1. Ag2Al(010) surface [No. 8], d_slab = 5.8 Å: DFT (r2SCAN) (remark: doubtful) density of states within about 0.2 eV of the Fermi level 0.242 states/eV per atom
2. Ti3In3Al2 [P-62m], (10-10) surface, 19.2 Å film: MS0 work function 3.9 eV
3. CuGaGe [F-43m], (110) surface, 4.1 Å film: r2SCAN+SOC (remark: doubtful) density of states within about 0.2 eV of the Fermi level 0.407 states/eV per atom
4. Zn2SiO4 [No. 121]: rigid-ion Morse (force field) (remark: without LO-TO splitting) highest zone-center phonon frequency 879 cm-1
5. Bi2Sb2STe5 [No. 8], neutral sulfur on the antimony site (site 2 of 2), 30-atom supercell: rev-vdW-DF2 (remark: doubtful: the moment doesn't fit the electron count, so bands are partly filled on this k-mesh) computed widest gap near the Fermi level 0.268 eV, computed gap between filled and empty levels 0.000 eV
6. WMoSeTe3, sulfur-for-tellurium substitution (site 1 of 3) in a sheet, 1 in every 18 substituted: hybrid DFT (HSE06) computed widest gap near the Fermi level 1.612 eV, computed gap between filled and empty levels 1.612 eV
7. Cd4HgSe5 [R3m], (11-20) surface, 8.6 Å film: DFT-PBEsol computed smallest direct gap 1.134 eV
8. MgSn2Sb2(100) surface [No. 36], d_slab = 9.5 Å: DFT (LDA) density of states within about 0.2 eV of the Fermi level 0.263 states/eV per atom
9. Ru8SiGe3 [No. 6]: PET-OMat-S (machine-learned potential) volume 14 Å³/atom
10. Nb5Co [No. 123]: DFT-PBEsol density of states within about 0.4 eV of the Fermi level 1.098 states/eV per atom
11. LaZn3N3 [No. 194], neutral lanthanum vacancy, 42-atom supercell: DFT (r2SCAN) mean outward shift of the defect site's first shell of neighbours 0.150 Å, largest shift of a host atom 0.203 Å
12. Zr2N2O(100) surface [No. 139], d_slab = 10.0 Å: vdW-DF2 ionization energy 5.1 eV